{"formula": "orthorhombic Hf3BN2", "sg": "Immm", "case": "(010) surface", "xc": "r2SCAN", "remark": "on (010), next to B and Hf, at a higher saddle than the lowest, with the bond at 1.30 Å", "energy of the N2 dissociation transition state with the r2SCAN functional [eV]": 0.919}
{"formula": "AlB2-type MgB2", "sg": "P6/mmm", "case": "(0001) surface", "xc": "r2SCAN", "remark": "on (0001), next to B and Mg, at a higher saddle than the lowest, with the bond at 1.81 Å", "energy of the N2 dissociation transition state with the r2SCAN functional [eV]": 1.108}
{"formula": "cubic BaIrSi", "sg": "P2_13", "case": "(110) surface", "xc": "r2SCAN", "remark": "on (110), next to Ba, Ir and Si, at a higher saddle than the lowest, with the bond at 1.54 Å", "energy of the N2 dissociation transition state with the r2SCAN functional [eV]": 1.374}
{"formula": "orthorhombic Ca7Sn3O2", "sg": "Cmmm", "case": "(010) surface", "xc": "r2SCAN", "remark": "on (010), next to Ca and Sn, at a higher saddle than the lowest, with the bond at 2.25 Å", "energy of the N2 dissociation transition state with the r2SCAN functional [eV]": 1.035}
{"formula": "SmFe2Al", "sg": "Pmma", "case": "(001) surface", "xc": "r2SCAN", "remark": "on (001), next to Al and Sm, at a higher saddle than the lowest, with the bond at 1.19 Å", "energy of the N2 dissociation transition state with the r2SCAN functional [eV]": 0.256}
{"formula": "orthorhombic Sc4PtGe3", "sg": "Pmm2", "case": "(001) surface", "xc": "r2SCAN", "remark": "on the first side of (001), next to Ge and Sc, at a higher saddle than the lowest, with the bond at 1.89 Å", "energy of the N2 dissociation transition state with the r2SCAN functional [eV]": 0.968}
{"formula": "Cu5Al6", "sg": "Immm", "case": "(001) surface", "xc": "r2SCAN", "remark": "on (001), nearest to Al, at a higher saddle than the lowest, with the bond at 1.26 Å", "energy of the N2 dissociation transition state with the r2SCAN functional [eV]": 1.836}
{"formula": "orthorhombic Sc3CO2", "sg": "Immm", "case": "(010) surface", "xc": "r2SCAN", "remark": "on (010), next to C and Sc, at a higher saddle than the lowest, with the bond at 2.02 Å", "energy of the N2 dissociation transition state with the r2SCAN functional [eV]": 0.852}